DFT results

- cubic GaIrRuV (No. 216): PBEsol volume per atom 13.4 Å3/atom